Computed values

optB88-vdW predicts that CsCl-type SiRu (remark: without LO-TO splitting) has a maximum zone-center phonon frequency (no LO-TO splitting) of 205 cm^-1.
PET-MAD-S 1.6 (machine-learned potential) gives Mg<sub>5</sub>S<sub>4</sub>Se [R3m, rhombohedral] a bulk modulus of 55 GPa.
r2SCAN0 predicts that SnSiGe<sub>2</sub> [Pmm2, orthorhombic] (-3% isotropic strain within the (010) plane) (remark: doubtful: the step to a band edge, which was taken from another method's bands, may not hold here) has a calculated VBM–CBM gap of 0.83 eV.
DFT-r2SCAN gives InF<sub>3</sub> [P-3m1, trigonal] (using the LuF<sub>3</sub> cell parameters) a calculated smallest direct gap of 3.952 eV. Experimentally, unstrained InF3 (R-3c) has a band gap of 8.2 eV.